Compound & System & Method & Nearest-neighbour Se–Ru distance, charge state +2 [angstrom] & Se dopant offset from the lattice site at q = +2 [angstrom] & Nearest-neighbour Se–Ru distance, charge state +1 [angstrom] & Se dopant offset from the lattice site at q = +1 [angstrom] \\
\hline
FeSi-type RuSi & Se$_{Si}$ & DD-RSH-CAM & 2.38 & 0.02 & 2.38 & 0.02 \\